Calculated properties

We ran RPBE at r2SCAN's lattice on substitutional Hf on the Ga site next to substitutional N on the O site in monoclinic Ga₂O₃ (charge 0, at a 4-fold site of O and a 6-fold site of Ga, C1 symmetry) and found that its minimum N-Ga bond distance at the defect site is 1.847 Å.